Computed values

RPBE//rev-vdW-DF2 gives CH2CNH(a) → CHCNH(a) + H(a) on the Pt(111) facet an activation barrier from the adsorbed reactant of 0.64 eV and an energy of the transition state relative to the gas-phase reactant of -0.27 eV.